Simulation summary

OFR2 run on Ga2Sn2S5 (Pna2_1, orthorhombic) finished: calculated direct gap Eg^dir = 1.72 eV
PBE0 run on KNb3O8 (Cmcm, orthorhombic), geometry: r2SCAN finished: calculated direct gap Eg^dir = 5.01 eV
r²SCANh run on chalcopyrite AgInSe2, structure from r2SCAN with the rVV10 vdW correction finished: calculated direct gap Eg^dir = 0.94 eV; vs measured: band gap 1.24 eV (chalcopyrite, direct)
G0W0 from HSE06 run on NaYTe4O10 (P42/nbc), on the r2SCAN structure finished: calculated direct gap Eg^dir = 5.69 eV